DFT results

With GGA-PBEsol, we obtain for NaMoO$_{2}$(11-20) (space group R-3m) (7.1 Å thick film) a surface energy γ of 1.29 J/m2.
Calculations on ordered ScTa$_{0.5}$Nb$_{0.5}$N$_{2}$(11-20) (space group P-6m2) (7.7 Å thick film) with GGA-PBE yield a surface energy γ of 2.81 J/m2.
With MACE-MPA-0 (machine-learned potential), we obtain for K$_{2}$Sb$_{2}$HfS$_{6}$(10-10) (space group P-3) (5.9 Å thick film) a surface energy γ of 0.28 J/m2.
With GGA-PBEsol, we obtain for IrSbTe(100) (space group Pca2$_{1}$) (12.8 Å thick film) a surface energy γ of 1.19 J/m2.
Calculations on β-Sn$_{3}$N$_{4}$(0001) (space group P6$_{3}$/m) (3.5 Å thick film) with PBEsol+D3 (remark: doubtful: it includes the strain energy of another functional's geometry) yield a surface energy γ of 0.98 J/m2.
Calculations on Co$_{2}$PtNi$_{2}$(11-20) (space group R3m) (6.4 Å thick film) with EAM (force field) yield a surface energy γ of 2.31 J/m2.
Calculations on IrPd$_{3}$(10-10) (space group P-3m1) (4.7 Å thick film) with rVV10 (remark: doubtful: it includes the strain energy of another functional's geometry) yield a surface energy γ of 1.85 J/m2.
With WC, we obtain for Na3As-type Na$_{3}$Sb(10-10) (4.6 Å thick film) (remark: doubtful: it includes the strain energy of another functional's geometry) a surface energy γ of 0.46 J/m2.
Calculations on ordered In$_{0.5}$Ga$_{0.5}$N(11-20) (space group P3m1) (6.7 Å thick film) with RPBE (remark: doubtful: it includes the strain energy of another functional's geometry) yield a surface energy γ of 1.12 J/m2.
With GGA-PBEsol, we obtain for LiZnPS$_{4}$(100) (space group I-4) (8.6 Å thick film) a surface energy γ of 0.31 J/m2.
Calculations on Ni$_{2}$B(101) (space group I4/mcm) (4.9 Å thick film) with MACE-MPA-0 (machine-learned potential) yield a surface energy γ of 2.59 J/m2.
With GGA-PBEsol, we obtain for the (11-20) surface of HfZr (space group P-6m2) (9.7 Å film) (remark: doubtful: it includes the strain energy of another functional's geometry) a surface energy γ of 1.92 J/m2.